formula; system; functional; mean distance from N to 4 Sc neighbours (for the defect's N) [Å]
bixbyite Sc₂O₃; N_O center, q = -1, point group C1; PBEsol at r2SCAN's lattice; 2.067